First-principles data

| formula | symmetry | system | method | remark | lowest eigenvalue of the elastic dipole tensor in charge state 0 (positive for lattice expansion) [eV] | middle principal value of the elastic dipole tensor P_ij at q = 0 (positive = expands the crystal) [eV] | maximum eigenvalue of the elastic dipole tensor P_ij for q = 0 (positive = expansive) [eV] |
|---|---|---|---|---|---|---|---|
| monoclinic HfO2 | P21/c | Lu on Hf's site next to interstitial Li, in its lowest form at each charge | r2SCAN | not checked against measurements | 3.8 | 8.0 | 13.3 |